{"formula": "Pca2₁ ZrO2 with 6.25% Y on cation sites and 3.12% Cl on anion sites", "case": "stress-free, one quasi-random Zr30Y2O62Cl2 cell", "xc": "GGA-PBEsol", "mean static permittivity (at fixed strain)": 27.2, "static permittivity along the long axis a (at fixed strain)": 23.5, "static permittivity along b (at fixed strain)": 29.2, "static permittivity along the polar axis c (at fixed strain)": 28.9}
{"formula": "monoclinic (P21/c) ZrO2 with Ho on 12.5% of the cation sites and compensating vacancies on 3.12% of the O sites", "case": "stress-free, one quasi-random Zr28Ho4O62 cell", "xc": "GGA-PBEsol", "mean static permittivity (at fixed strain)": 20.2, "lowest principal static permittivity (at fixed strain)": 17.4, "middle principal static permittivity (at fixed strain)": 20.7, "highest principal static permittivity (at fixed strain)": 22.5}
{"formula": "Al/Mo co-substituted rutile TiO2 (2 Al and 1 Mo per 16 f.u., each replacing one Ti)", "case": "lowest arrangement found, stress-free, space group Cm, the ideal rutile cell's axes a ≤ b, single domain at 0 K and fixed strain", "xc": "GGA-PBEsol", "remark": "the same calculation in r2SCAN+rVV10 missed its lab check; functionals disagree on whether it's polar; the cell is polar, so this may be a frozen ferroelectric's response; undoped rutile TiO2 comes out much too soft", "mean static permittivity": 251, "static permittivity along a": 221, "static permittivity along b": 221, "static permittivity along c": 313}
{"formula": "polar orthorhombic (Pca21) HfO2 with Sr on 3.12% of the cation sites and Nb on 6.25% of the cation sites", "case": "stress-free, one quasi-random Hf29Nb2SrO64 cell", "xc": "LDA", "mean static permittivity (at fixed strain)": 22.3, "static permittivity along the long axis a (at fixed strain)": 20.1, "static permittivity along b (at fixed strain)": 25.0, "static permittivity along the polar axis c (at fixed strain)": 21.8}
{"formula": "monoclinic Hf0.25Zr0.75O2, space group P21/c, doped with barium (3.12% of cation sites) and containing 1.56% compensating oxygen vacancies", "case": "stress-free, one quasi-random Zr24Hf7BaO63 cell", "xc": "HSE06", "mean static permittivity (at fixed strain)": 19.2, "lowest principal static permittivity (at fixed strain)": 16.3, "middle principal static permittivity (at fixed strain)": 20.3, "highest principal static permittivity (at fixed strain)": 21.1}
{"formula": "tetragonal (P42/nmc) HfO2 with N on 1.56% of the anion sites and H on 1.56% of the anion sites", "case": "stress-free, Hf32O62NH cell", "xc": "LDA", "remark": "the same calculation in r2SCAN+rVV10 missed its lab check; functionals disagree widely", "mean static permittivity (at fixed strain)": 55.2, "lowest principal static permittivity (at fixed strain)": 18.7, "middle principal static permittivity (at fixed strain)": 69.3, "highest principal static permittivity (at fixed strain)": 77.5}
{"formula": "perovskite SrZrO3 with 2 substitutional Er_Zr and 1 V_O in 8 formula units", "case": "lowest arrangement found, stress-free, space group Pm, pseudocubic axes a ≤ b ≤ c, single domain at 0 K and fixed strain", "xc": "LDA", "remark": "the same calculation in r2SCAN+rVV10 missed its lab check; the cell is polar, so this may be a frozen ferroelectric's response", "mean static permittivity": 30.1, "static permittivity along a": 36.1, "static permittivity along b": 26.1, "static permittivity along c": 28.1}
{"formula": "perovskite SrZrO3 with 1 Sc for Zr and 1 Ta for Zr in 8 formula units", "case": "lowest arrangement found, stress-free, space group P-1, pseudocubic axes a ≤ b ≤ c, single domain at 0 K and fixed strain", "xc": "LDA", "remark": "the same calculation in r2SCAN+rVV10 missed its lab check", "mean static permittivity": 34.1, "static permittivity along a": 34.8, "static permittivity along b": 34.4, "static permittivity along c": 33.2}